First-principles data

GAM gives Co6Fe5Si [#71] a mean density of states in a window of roughly ±0.4 eV centred on E_F of 0.572 states/eV per atom, a spin polarization P close to the Fermi level of -48.82 % and a largest atomic spin magnetic moment of 3.009 μ_B.
PBEsol gives a neutral hafnium vacancy defect (VHf) (next to 9 Ag and 1 Pd) in Ag3PdHf2 [#99] (24-atom cell) a mean density of states in a window of roughly ±0.4 eV centred on E_F of 0.448 states/eV per atom.
LDA gives a zirconium-on-calcium substitution (ZrCa) in Ni3CaSi2 [#191] (1 in 6) a mean density of states in a window of roughly ±0.4 eV centred on E_F of 0.594 states/eV per atom.
PBEsol predicts that an antimony-on-cobalt substitution (SbCo) in fct PtCo (1 in 16) has a mean density of states in a window of roughly ±0.4 eV centred on E_F of 1.129 states/eV per atom, a spin polarization P close to the Fermi level of -58.14 % and a largest atomic spin magnetic moment of 1.896 μ_B.
r2SCAN gives a gold-on-silver substitution (AuAg) in Ag3Te [#221] (1 in 24) a mean density of states in a window of roughly ±0.4 eV centred on E_F of 0.211 states/eV per atom.
SOGGA predicts that In2Au3Pd4 [#12] has a mean density of states in a window of roughly ±0.4 eV centred on E_F of 0.351 states/eV per atom.
EV93 gives La4AsTe7 [#115] (remark: doubtful) a mean density of states in a window of roughly ±0.4 eV centred on E_F of 0.213 states/eV per atom.
HISS gives a neutral titanium antisite on the vanadium site (Ti_{V}) in FeV3Ti2 [#166] (24-atom cell) a mean density of states in a window of roughly ±0.4 eV centred on E_F of 0.712 states/eV per atom.